## monoclinic ZrO2, Ca_Zr–Al_Zr center
DFT-HSE06 results
remark: the host may rearrange around Al_Zr–Ca_Zr(0)
total magnetisation (charge state 0): 1 Bohr magnetons

## (110)-oriented Al2GeSe surface (space group I-42d), Al2GeSe termination above Al2GeSe
DFT-r2SCAN results
displacement of surface selenium atoms away from the middle of the slab: 0.01 Å
displacement of surface germanium atoms away from the middle of the slab: 0.44 Å

## Mg3TeSe2 (space group Cc), interstitial H
r2SCAN+rVV10 with HSE06 band edges results
(1+/1-) transition level above the valence band: 1.47 eV
(1+/1-) transition level below the conduction band: 1.77 eV

## haidingerite (CaHAsO4·H2O), point defect Ca_i
r2SCAN+rVV10 with HSE06 band edges results
remark: further charges may be stable
(2+/0) transition level above the valence band: 3.52 eV
(2+/0) transition level below the conduction band: 2.75 eV

## (110)-oriented MgInCr4Se8 surface (space group F-43m), 2 Se termination above Cr
DFT-r2SCAN results
work function: 5.22 eV

## Al0.25Nb0.75B2 (space group P6/mmm), randomly mixed alloy
DFT-r2SCAN results
formation enthalpy: -0.57 eV/atom

## stranskiite (CuZn2(AsO4)2), (001)-oriented surface, O termination above O and Zn
DFT-r2SCAN results
specific surface energy: 0.38 J/m^2

## (11-20)-oriented MgHgSe2 surface (space group R3m), MgHgSe2 termination above MgHgSe2, from the bulk band edges
r2SCAN+rVV10 results
EA: 5.09 eV